ThCr2Si2-type YIr2Si2, under 3 GPa; LDA (remark: doubtful); minimum first-shell distance around Si: 2.360 Å; longest Si bond length in the first coordination shell: 2.365 Å
Ti2Ru3RhAl2 (space group P4/mmm), (001) plane strained biaxially by -2%; r²SCAN; strain perpendicular to the (001) plane: 1.413 %
LaY (space group R-3m), under 4 GPa; GGA-PBE; electronic density of states near the Fermi level (within about 0.2 eV): 1.140 states/eV per atom; enthalpy relative to the P-6m2 phase: -49.49 meV per atom
PbSnTi2O6 (space group P4/mmm); LDA (remark: doubtful); electron band mass: 0.64 m_e
21R-SiC (space group R3m), +1.6% biaxial strain in the (0001) plane, other dimensions held; GGA-PBE; electron band mass: 0.44 m_e; vs experimental value: unstrained SiC (α, wurtzite, P63mc): electron mass 0.6 m_e
B2 InBi; LDA (remark: doubtful: it includes the strain energy of another functional's geometry); relative total energy (F-43m phase taken as zero): 2.62 meV per atom
Heusler TiCo2Mn (space group Fm-3m); GGA-PBE (remark: without LO-TO splitting); highest phonon wavenumber at q = 0 (without LO–TO splitting): 253 cm^-1
Sr5Sb3O12 (space group P-1), +1.6% uniaxial strain along [010], other dimensions held; MACE-MPA-0 (machine-learned potential); E(ε) − E(0): 2.072 meV per atom; uniaxial normal stress (compression negative): 2.781 GPa